First-principles data

ordered Ga$_{0.75}$Al$_{0.25}$P (P$\bar{4}$3m, No. 215)
functional: r2SCAN
mean atomic volume: 20.4 Å³ per atom

tetragonal Cu$_2$S
functional: HSE06
highest Γ-point phonon frequency without LO–TO splitting (HSE06): 312 cm-1
Raman scattering efficiency of the strongest peak in the 150–450 cm⁻¹ range (HSE06): 558.4 10⁻⁹ per cm and steradian
total Raman scattering efficiency in the 150–450 cm⁻¹ range (HSE06, LO modes excluded): 1170.0 10⁻⁹ per cm and steradian
Raman area ratio A$_{peak}$/A$_{total}$ (strongest peak within 150–450 cm⁻¹ over full spectrum, HSE06): 13 %
HSE06 frequency of the most intense Raman mode in the 150–450 cm⁻¹ range: 304 cm-1

pyrite-type PbO$_2$
functional: r2SCAN
mass density: 10.28 g/cm3
E$_{hull}$ (compound itself excluded from the hull): 35 meV per atom
cohesive energy E$_c$: 3.76 eV/atom
N(E$_F$): 0.04 per eV per atom
observed: PbO2 (P42/mnm): density 9640 kg/m³ (298 K), cohesive energy 970.7 kJ/mol (298 K)

Al$_2$BP$_3$O$_{12}$ (P6$_3$/m, No. 176)
functional: r²SCANh
calculated band gap: 7.83 eV

NiIr$_3$ (I4/mmm, No. 139), (112) surface plane
functional: r2SCAN
surface energy: 2.37 J m⁻²

Dy$_2$MgTiO$_6$ (P2$_1$/c, No. 14)
functional: r2SCAN
mean atomic volume: 11.2 Å³ per atom

antiperovskite Ca3BiN (Pm-3m)
functional: r²SCANh
calculated direct gap E$_g$^dir: 1.19 eV
calculated band gap including spin-orbit coupling: 0.80 eV
mass density: 4.89 g/cm3
E$_{hull}$ (compound itself excluded from the hull): -136 meV per atom

Sc$_2$Fe$_3$Al (P6$_3$/mmc, No. 194)
functional: r2SCAN
formation energy: -0.26 eV/atom

pyrochlore Er$_2$Sn$_2$O$_7$, temperature: 300, mass of: Er, mass: 75.0
functional: Boltzmann equation in r²SCAN, with Er's mass set to 75
coherence fraction κ$_C$/(κ$_P$ + κ$_C$) at 300 K from r2SCAN BTE calculations with one element's mass modified: 14.00 %
r2SCAN BTE 4ph share of heat-carrying phonon scattering at T = 300 K with mass substitution on one element: 12.0 %
phonon mean free path at 50% cumulative lattice thermal conductivity at 300 K (BTE, r2SCAN, one element's mass changed): 57.0 nm
a-axis lattice thermal conductivity κ$_{lat}$ at 300 K with mass substitution on one element (r2SCAN, phonon BTE): 4.42 W/mK
b-axis lattice thermal conductivity at 300 K (BTE, r2SCAN) with the atomic mass of one element changed: 4.42 W/mK
c-axis lattice thermal conductivity at 300 K from the Boltzmann transport equation in r2SCAN with the atomic mass of one element altered: 4.42 W/mK

La$_2$Pd$_{15}$Ag$_2$ (R$\bar{3}$m, No. 166)
functional: phonons alone in r²SCAN, at 300 K
300 K mean free path of conduction electrons: 3.7 nm
phonon contribution to the electrical resistivity at 300 K: 58.73 μΩ·cm

Nd2HgO4 (C2/m)
functional: r²SCAN+rVV10
G-modulus: 45 GPa
modulus of elasticity in tension: 120 GPa

NaAlSe$_2$ (I4/mcm, No. 140)
functional: r2SCAN
formation energy: -1.21 eV/atom